{"formula": "interstitial H in amorphous InGaZnO4 of low density (5.24 g/cm³)", "case": "charge +1, as a hydroxyl whose O is bonded to Ga at 1.84 Å, Zn at 2.00 Å, with the next O 1.92 Å from H", "xc": "DFT (r2SCAN)", "remark": "a learned potential made the glass; this method's wavenumbers just missed their lab check", "O-H stretching mode frequency (harmonic) [1/cm]": 3419, "O-H bond length [Å]": 0.982, "QTAIM charge of H [e]": 0.63}
{"formula": "bare Mo(110)", "case": "H2 adsorbed on a full inhibitor layer of aniline (bound by aniline → C6H6N* + ½ H2; 2.6 per nm²), 1.54 nm² cell, gas at 10 Pa", "xc": "transition-state theory on optB88-vdW//r2SCAN+rVV10", "remark": "r2SCAN+rVV10 missed its lab check on layers' densities and losses", "log₁₀ of the equilibrium fractional surface coverage of the undissociated molecule at 250 °C, reactions excluded": -7.2}
{"formula": "dehydrated a-SiO2 (strained, exposed Si sites, 1.4 free OH nm⁻²)", "case": "O atom (bonded to C and Hf, and to Si of the surface; O-C 1.43 Å, O-Hf 2.09 Å, O-surface Si 1.85 Å) of intact adsorbed Hf(OMe)4, surface coverage 0.69 nm⁻²", "xc": "HSE06 ΔSCF on r2SCAN+rVV10 geometries", "remark": "not checked against measurements; one small patch, and a learned potential made the glass; the surface is metastable, as it has a lower form; at best metastable, as a reacted form is lower", "binding-energy shift ΔEb of the O 1s photoemission peak, with O attached to C and Hf in gaseous hafnium(IV) methoxide as the reference [eV]": 2.02}
{"formula": "gas-phase dissociation HfMeF3 → HfMeF2 + F", "xc": "CCSD(T)//ωB97X-D3(BJ)", "remark": "not checked against measurements", "BDE at 0 K [eV]": 7.14}